Calculated properties

r2SCAN+D3(BJ)-ATM gives Bi4O7 (P-1) a static relative permittivity of 34.
DFT-PBEsol gives ordered Rb0.5K0.5SbF4 (#5) a static relative permittivity of 9.
SOGGA predicts that Zn<sub>3</sub>SeTe<sub>2</sub> (P6<sub>3</sub>mc) (remark: doubtful) has a static relative permittivity of 11.
DFT-PBEsol gives NaLi3Sr2S4 (Cm) a static relative permittivity of 10.
DFT-PBEsol gives FrAu<sub>2</sub>CuS<sub>2</sub> (C2/m) a static relative permittivity of 8.
DFT-PBEsol gives MgCdHgS3 (Cm) (remark: doubtful) a static relative permittivity of 11.
DFT-PBEsol predicts that Sc<sub>2</sub>InAlN<sub>4</sub> (R-3m) has a static relative permittivity of 37.
DFT-r2SCAN gives Zr<sub>3</sub>N<sub>4</sub> (C2/m) (remark: doubtful) a static relative permittivity of 51. In the lab, Zr3N4 (amorphous) shows a static permittivity of 36 (film, grown by atomic layer deposition).
r2SCAN+D3(BJ)-ATM predicts that NaInH<sub>4</sub> (Cmcm) has a static relative permittivity of 7.
DFT (LDA) gives AlVO4 (Cmcm) a static relative permittivity of 9.
DFT-PBEsol gives Mg3CdO4 (Cmmm) a static relative permittivity of 14.
DFT-r2SCAN gives ZnCd<sub>3</sub>S<sub>2</sub>Te<sub>2</sub> (Cm) (remark: doubtful) a static relative permittivity of 11.
DFT-r2SCAN predicts that Bi2In2S3O3 (P1) has a static relative permittivity of 23.
DFT-r2SCAN predicts that CaGa<sub>2</sub>S<sub>4</sub> (Cccm) has a static relative permittivity of 11. Experiment gives CaGa2S4 (orthorhombic, Fddd) a static permittivity of 15.
DFT-r2SCAN predicts that CsRbCaH4 (I4mm) (+1.5% shear strain between [100] and [001]) has a static relative permittivity of 8.
DFT-PBEsol predicts that RbIrS<sub>2</sub> (P-3m1) has a static relative permittivity of 11.